crystal  system  theory  remark  optical permittivity perpendicular to c  optical permittivity along c
wurtzite-phase Al0.67Sc0.33N in which phosphorus occupies 4.17% of the anion positions  0 GPa, Al32Sc16P2N46 quasirandom supercell, single configuration  hybrid DFT (HSE06)  the same calculation in r2SCAN+rVV10 missed its lab check  4.92  5.24
wurtzite GaN with Mg on 8.33% of the cation sites and Hf on 8.33% of the cation sites  stress-free, one quasi-random Ga40Mg4Hf4N48 cell  DFT (r2SCAN)  the same calculation in r2SCAN+rVV10 missed its lab check  5.49  5.68
Ca and Si co-doped wurtzite GaN (8.33% and 8.33% of cation sites, respectively)  0 GPa, Ga40Ca4Si4N48 quasirandom supercell, single configuration  r2SCAN+rVV10  this method missed its lab check  5.38  5.53
In and Lu co-doped wurtzite AlN (8.33% and 8.33% of cation sites, respectively)  0 GPa, Al40In4Lu4N48 quasirandom supercell, single configuration  hybrid DFT (HSE06)  the same calculation in r2SCAN+rVV10 missed its lab check  4.48  4.66
wurtzite Al0.75Sc0.25N co-doped with Hf on 4.17% of cation sites and C on 4.17% of anion sites  0 GPa, Al34Sc12Hf2C2N46 quasirandom supercell, single configuration  hybrid DFT (HSE06)  the same calculation in r2SCAN+rVV10 missed its lab check  4.79  5.10
Mg and Si co-doped wurtzite GaN (16.7% and 16.7% of cation sites, respectively)  (0001) film, in-plane biaxial strain 0%, a single quasi-random Ga32Mg8Si8N48 configuration  DFT (r2SCAN)  the same calculation in r2SCAN+rVV10 missed its lab check  5.01  5.17
Mg and Hf co-doped wurtzite GaN (12.5% and 12.5% of cation sites, respectively)  0 GPa, Ga36Mg6Hf6N48 quasirandom supercell, single configuration  DFT (LDA)  the same calculation in r2SCAN+rVV10 missed its lab check  5.89  6.17
Mg and Mo co-doped wurtzite AlN (37.5% and 12.5% of cation sites, respectively)  0 GPa, Al24Mg18Mo6N48 quasirandom supercell, single configuration  hybrid DFT (HSE06)  the same calculation in r2SCAN+rVV10 missed its lab check; an electronic state is unsure  5.31  5.73
wurtzite AlN with Lu on 8.33% of the cation sites  (0001) film at 0% biaxial strain, one quasi-random Al44Lu4N48 cell  DFT (r2SCAN)  the same calculation in r2SCAN+rVV10 missed its lab check  4.40  4.59
wurtzite GaN with Sc on 41.7% of the cation sites  (0001) film at +2% biaxial strain, one quasi-random Ga28Sc20N48 cell  r2SCAN+rVV10  this method missed its lab check  5.93  6.12
wurtzite-type GaN with indium substituted on 41.7% of the cation sites  0 GPa, Ga28In20N48 quasirandom supercell, single configuration  r2SCAN+rVV10  this method missed its lab check  6.39  6.60
wurtzite AlN with Li on 2.08% of the cation sites and Ti on 4.17% of the cation sites  stress-free, one quasi-random Al45Ti2LiN48 cell  r2SCAN+rVV10  this method missed its lab check  4.38  4.62
wurtzite-type GaN with scandium substituted on 25% of the cation sites  (0001) film, in-plane biaxial strain +3%, a single quasi-random Ga36Sc12N48 configuration  DFT (r2SCAN)  the same calculation in r2SCAN+rVV10 missed its lab check  5.86  5.93
wurtzite-type Al0.67Sc0.33N with lanthanum substituted on 8.33% of the cation sites  (0001) film, in-plane biaxial strain 0%, a single quasi-random Al28Sc16La4N48 configuration  DFT (PBEsol)  the same calculation in r2SCAN+rVV10 missed its lab check  5.98  6.15
wurtzite GaN with Ca on 12.5% of the cation sites and Sn on 12.5% of the cation sites  stress-free, one quasi-random Ga36Ca6Sn6N48 cell  r2SCAN+rVV10  this method missed its lab check  5.89  6.06
wurtzite Al0.75Sc0.25N with Hf on 6.25% of the cation sites and compensating vacancies on 2.08% of the cation sites  (0001) film at +1% biaxial strain, one quasi-random Al32Sc12Hf3N48 cell  DFT (LDA)  the same calculation in r2SCAN+rVV10 missed its lab check  5.40  5.81
Ca and Hf co-doped wurtzite AlN (8.33% and 8.33% of cation sites, respectively)  (0001) film, in-plane biaxial strain -3%, a single quasi-random Al40Ca4Hf4N48 configuration  r2SCAN+rVV10  this method missed its lab check  4.58  4.84
wurtzite AlN with Ga on 8.33% of the cation sites and Lu on 8.33% of the cation sites  stress-free, one quasi-random Al40Ga4Lu4N48 cell  DFT (r2SCAN)  the same calculation in r2SCAN+rVV10 missed its lab check  4.51  4.67
wurtzite-type Al0.67Sc0.33N with boron substituted on 16.7% of the cation sites  (0001) film, in-plane biaxial strain +2%, a single quasi-random Al24Sc16B8N48 configuration  DFT (PBEsol)  the same calculation in r2SCAN+rVV10 missed its lab check  5.82  6.05
Ca and Ti co-doped wurtzite AlN (8.33% and 8.33% of cation sites, respectively)  (0001) film, in-plane biaxial strain 0%, a single quasi-random Al40Ca4Ti4N48 configuration  DFT (LDA)  the same calculation in r2SCAN+rVV10 missed its lab check  5.08  5.40
wurtzite-type AlN with boron substituted on 12.5% of the cation sites  0 GPa, Al42B6N48 quasirandom supercell, single configuration  r2SCAN+rVV10  this method missed its lab check  4.30  4.49
wurtzite-type GaN with antimony substituted on 16.7% of the cation sites  0 GPa, Ga40Sb8N48 quasirandom supercell, single configuration  DFT (LDA)  the same calculation in r2SCAN+rVV10 missed its lab check; the gap is narrow, which makes responses unsure  9.03  10.49
wurtzite Al0.67Sc0.33N with Ga on 33.3% of the cation sites  stress-free, one quasi-random Sc16Al16Ga16N48 cell  hybrid DFT (HSE06)  the same calculation in r2SCAN+rVV10 missed its lab check  5.04  5.22
wz-Al0.83Sc0.17N containing compensating V_cation (4.17% of cation sites) and V_N (4.17% of N sites)  0 GPa, Al38Sc8N46 quasirandom supercell, single configuration  hybrid DFT (HSE06)  the same calculation in r2SCAN+rVV10 missed its lab check  4.47  4.61
wurtzite-phase GaN in which arsenic occupies 8.33% of the anion positions  unstrained Ga48N44As4 supercell  DFT (r2SCAN)  the same calculation in r2SCAN+rVV10 missed its lab check  6.00  6.35
wurtzite-type ZnO with calcium substituted on 8.33% of the cation sites  (0001) film, in-plane biaxial strain -1%, a single quasi-random Zn44Ca4O48 configuration  r2SCAN+rVV10  this method missed its lab check  4.19  4.29
wurtzite AlN with La on 25% of the cation sites, with the dopants confined to every second basal plane  stress-free, Al36La12N48 cell  r2SCAN+rVV10  this method missed its lab check  5.85  5.43
Mg and Sn co-doped wurtzite AlN (8.33% and 8.33% of cation sites, respectively)  0 GPa, Al40Mg4Sn4N48 quasirandom supercell, single configuration  hybrid DFT (HSE06)  the same calculation in r2SCAN+rVV10 missed its lab check  4.33  4.54
wurtzite-type GaN with yttrium substituted on 41.7% of the cation sites  0 GPa, Ga28Y20N48 quasirandom supercell, single configuration  DFT (PBEsol)  the same calculation in r2SCAN+rVV10 missed its lab check  6.69  6.75
wurtzite GaN with Ca on 16.7% of the cation sites and Nb on 8.33% of the cation sites  stress-free, one quasi-random Ga36Ca8Nb4N48 cell  r2SCAN+rVV10  this method missed its lab check  5.92  6.01
wurtzite AlN doped with O (6.25% of anion sites), charge-compensated by cation vacancies (2.08% of cation sites)  +3% biaxially strained (0001) film, modeled with a cell of Al47N45O3  DFT (PBEsol)  the same calculation in r2SCAN+rVV10 missed its lab check  4.52  4.69
wurtzite AlN with Mg on 8.33% of the cation sites and Ta on 4.17% of the cation sites  stress-free, one quasi-random Al42Mg4Ta2N48 cell  DFT (LDA)  the same calculation in r2SCAN+rVV10 missed its lab check  4.67  4.93